surface step Co(CO)3(NO)(ads) → Co(CO)2(NO)(ads) + CO(ads) on Co/Si-terminated CoSi(100) with a preadsorbed CO coverage of 3.4 nm⁻², 1.17 nm² cell | RPBE//rev-vdW-DF2 (remark: no saddle, as the path falls straight to the products; further bonds break past the saddle) | apparent barrier along the proposed path, referenced to the gas-phase reactant 0.17 eV